{"formula": "Ag8 As7 Cu1 Se16", "sg": "P-1", "xc": "r²SCANh", "mean atomic volume [A^3/atom]": 22.5}
{"formula": "Ce1 In2 Ir1", "sg": "Cmcm", "xc": "DFT (r2SCAN)", "mean atomic volume [A^3/atom]": 22.8}
{"formula": "Bi1 In1 Se3", "sg": "R-3m", "xc": "optB86b-vdW", "mean atomic volume [A^3/atom]": 27.3}
{"formula": "Ba2 Ni1 O3 P1 Sc1", "sg": "P4/nmm", "xc": "DFT (r2SCAN)", "mean atomic volume [A^3/atom]": 17.2}